Simulation summary

Formula  Symmetry  System  Functional  Remark  Result
infinite-layer CuCaO$_{2}$  -  neutral interstitial Li, vs. pure elements, 32 atoms/cell  SOGGA11  doubtful: it includes the strain energy of another functional's geometry  formation energy 0.06 eV
Sc2InGa2N5  R-3m  neutral Sc-on-Ga antisite, 40-atom cell  DFT (r2SCAN)  -  mean outward shift of the defect site's first shell of neighbours 0.050 Å; largest shift of a host atom 0.074 Å
Ga$_{3}$Sr$_{2}$  Cmcm, no. 63  neutral interstitial H, 50-atom simulation cell  DFT (r2SCAN)  -  density of states within about 0.4 eV of the Fermi level 0.537 states/eV per atom
CuMgBa(100)  P4/nmm, no. 129  d$_{slab}$ = 8.7 Å  DFT (r2SCAN)  -  work function 2.80 eV
Pb$_{2}$GeBr$_{6}$  P$\bar{3}$1m, no. 162  sheet, 1 layer thick  DFT (LDA)  doubtful: it includes the strain energy of another functional's geometry  formation energy -1.00 eV per atom
In4P2AsSb  I-4  Se substituting for As, 1 in 5  DFT (r2SCAN)  -  theoretical widest gap near the Fermi level 0.341 eV; theoretical gap between filled and empty levels 0.000 eV
In3GaAl4Sb3As5  Pm  -  r2SCAN50  doubtful: it includes the strain energy of another functional's geometry  energy of mixing from In3GaAl4Sb8 and In3GaAl4As8 in the Pm structure 25.52 meV/atom
Co$_{12}$W$_{2}$TaTi  Amm2, no. 38  -  DFT (r2SCAN)  -  lattice constant a 5.040 Å; lattice constant b 7.127 Å; lattice constant c 10.08 Å
body-centered cubic niobium  -  substitutional Pt, site fraction 1/32  hybrid DFT (HSE06)  -  density of states within about 0.4 eV of the Fermi level 1.061 states/eV per atom
VW$_{3}$S$_{6}$Se$_{2}$  Imm2, no. 44  -  HSE12s  -  density of states within about 0.4 eV of the Fermi level 0.216 states/eV per atom
Bi$_{4}$Ba$_{10}$O$_{3}$  I4/mmm, no. 139  Si substituting for Bi (9-fold site), site fraction 1/8  DFT-PBEsol  -  substitution energy 1.46 eV
monoclinic tungsten(VI) oxide  P2$_{1}$/c, no. 14  Ge substituting for W (site 2 of 2), site fraction 1/8  DFT-PBEsol  doubtful: the cell isn't fully relaxed  substitution energy 6.52 eV